First-principles data

| Formula | Space group | Case | Functional | Remark | Activation barrier for interstitial hydrogen migration in three dimensions [eV] |
|---|---|---|---|---|---|
| Rb3Ta(O2)4 (rubidium tetraperoxotantalate) | I-42m, tetragonal | - | r2SCAN (on a learned potential's structures, which DFT didn't relax again where its forces were small, with any size correction from that potential's own relaxations) | here with no correction for the supercell's size | 0.737 |
| thortveitite-type indium pyrosilicate | - | - | r2SCAN (on a learned potential's structures, which DFT didn't relax again where its forces were small, with any size correction from that potential's own relaxations) | - | 0.922 |
| Fe5Cr(PO4)6 | P1, triclinic | ion: H, by: interstitial, directions: 3 | r2SCAN+U (on a learned potential's structures, which DFT didn't relax again where its forces were small, with any size correction from that potential's own relaxations) | - | 0.828 |
| SrGd2O4 | Pnma | - | r2SCAN (on a learned potential's structures, which DFT didn't relax again where its forces were small, with any size correction from that potential's own relaxations) | here with no correction for the supercell's size | 0.974 |